Relaxed structures from a DFT study of an NbOI2-type monolayer of NbOBr2; at -1% biaxial strain

They can include metastable forms, forms that only their symmetry keeps from distorting, and reference structures, such as a clean host or a free molecule. Many lattices were held, and may come from another functional.

A free-standing sheet (4 Br, 2 Nb and 2 O atoms), relaxed in r2SCAN+rVV10:
8
Lattice="3.8305 0 0 0 6.9288 0 0 0 19" pbc="T T F"
Br 0.049 0 7.387
Br 0.049 3.464 7.697
Nb 0.049 1.489 9.5
O 1.964 1.551 9.5
Nb 0.049 5.44 9.5
O 1.964 5.378 9.5
Br 0.049 3.464 11.303
Br 0.049 0 11.613

A free-standing sheet (4 Br, 2 Nb and 2 O atoms), relaxed in r2SCAN+rVV10:
8
Lattice="3.8305 0 0 0 6.9288 0 0 0 19" pbc="T T F"
Br 0.029 0 7.421
Br 0.014 3.464 7.732
Nb 0.109 1.489 9.533
O 1.958 1.552 9.533
Nb 0.109 5.439 9.533
O 1.957 5.377 9.533
Br 0.014 3.464 11.334
Br 0.029 0 11.644

A free-standing sheet (4 Br, 2 Nb and 2 O atoms), relaxed in r2SCAN+rVV10:
8
Lattice="3.8305 0 0 0 6.9288 0 0 0 19" pbc="T T F"
Br 0.049 0 7.387
Br 0.049 3.464 7.699
O 1.959 1.547 9.5
Nb 3.823 1.489 9.5
Nb 0.104 5.44 9.5
O 1.969 5.382 9.5
Br 0.049 3.464 11.301
Br 0.049 0 11.613

A free-standing sheet (4 Br, 2 Nb and 2 O atoms), relaxed in r2SCAN+rVV10 while held at one point of the path of reversal:
8
Lattice="3.8305 0 0 0 6.9288 0 0 0 19" pbc="T T F"
Br 0.049 0 7.42
Br 0.049 3.464 7.732
Nb 0.103 1.489 9.533
O 1.969 1.548 9.533
O 1.96 5.381 9.533
Nb 3.825 5.44 9.533
Br 0.049 3.464 11.334
Br 0.049 0 11.645

A free-standing sheet (4 Br, 2 Nb and 2 O atoms), relaxed in r2SCAN:
8
Lattice="3.8464 0 0 0 6.9626 0 0 0 19" pbc="T T F"
Br 0.049 0 7.389
Br 0.049 3.481 7.703
Nb 0.049 1.495 9.5
O 1.972 1.548 9.5
O 1.972 5.415 9.5
Nb 0.049 5.468 9.5
Br 0.049 3.481 11.297
Br 0.049 0 11.611

A free-standing sheet (4 Br, 2 Nb and 2 O atoms), relaxed in r2SCAN:
8
Lattice="3.8464 0 0 0 6.9626 0 0 0 19" pbc="T T F"
Br 0.024 0 7.423
Br 0.005 3.481 7.739
Nb 0.128 1.495 9.533
O 1.961 1.551 9.533
O 1.962 5.413 9.532
Nb 0.129 5.468 9.533
Br 0.005 3.481 11.327
Br 0.024 0 11.643

A free-standing sheet (4 Br, 2 Nb and 2 O atoms), relaxed in r2SCAN:
8
Lattice="3.8464 0 0 0 6.9626 0 0 0 19" pbc="T T F"
Br 0.049 0 7.388
Br 0.049 3.481 7.708
O 1.967 1.539 9.5
Nb 3.811 1.493 9.5
O 1.977 5.424 9.5
Nb 0.133 5.469 9.5
Br 0.049 3.481 11.292
Br 0.049 0 11.612

A free-standing sheet (4 Br, 2 Nb and 2 O atoms), relaxed in r2SCAN while held at one point of the path of reversal:
8
Lattice="3.8464 0 0 0 6.9626 0 0 0 19" pbc="T T F"
Br 0.049 0 7.421
Br 0.049 3.481 7.741
O 1.967 1.539 9.533
Nb 3.811 1.493 9.533
O 1.977 5.424 9.533
Nb 0.134 5.469 9.533
Br 0.049 3.481 11.325
Br 0.049 0 11.645

A free-standing sheet (4 Br, 2 Nb and 2 O atoms), relaxed in PBEsol:
8
Lattice="3.825 0 0 0 6.8959 0 0 0 19" pbc="T T F"
Br 0.033 0 7.441
Br 0.021 3.448 7.743
Nb 0.095 1.489 9.533
O 1.958 1.556 9.533
O 1.958 5.34 9.533
Nb 0.095 5.407 9.533
Br 0.021 3.448 11.322
Br 0.033 0 11.625

A free-standing sheet (4 Br, 2 Nb and 2 O atoms), relaxed in PBEsol:
8
Lattice="3.825 0 0 0 6.8959 0 0 0 19" pbc="T T F"
Br 0.049 0 7.407
Br 0.049 3.448 7.709
Nb 0.022 1.488 9.5
O 1.958 1.555 9.5
O 1.965 5.341 9.5
Nb 0.075 5.407 9.5
Br 0.049 3.448 11.291
Br 0.049 0 11.593

A free-standing sheet (4 Br, 2 Nb and 2 O atoms), relaxed in PBEsol while held at one point of the path of reversal:
8
Lattice="3.825 0 0 0 6.8959 0 0 0 19" pbc="T T F"
Br 0.048 6.895 7.44
Br 0.049 3.449 7.742
Nb 0.079 1.488 9.534
O 1.965 1.556 9.529
O 1.957 5.342 9.537
Nb 0.018 5.407 9.532
Br 0.049 3.447 11.323
Br 0.049 0 11.625

A free-standing sheet (4 Br, 2 Nb and 2 O atoms), relaxed in LDA:
8
Lattice="3.7758 0 0 0 6.8338 0 0 0 19" pbc="T T F"
Br 0.048 0.004 7.451
Br 0.048 3.397 7.744
O 1.936 5.266 9.444
Nb 0.048 1.477 9.521
Nb 0.048 5.355 9.545
O 1.936 1.571 9.621
Br 0.048 3.436 11.322
Br 0.048 6.829 11.615

A free-standing sheet (4 Br, 2 Nb and 2 O atoms), relaxed in LDA:
8
Lattice="3.7758 0 0 0 6.8338 0 0 0 19" pbc="T T F"
Br 0.048 0 7.419
Br 0.048 3.417 7.71
Nb 0.048 1.478 9.5
O 1.936 1.583 9.5
O 1.936 5.251 9.5
Nb 0.048 5.356 9.5
Br 0.048 3.417 11.29
Br 0.048 0 11.581
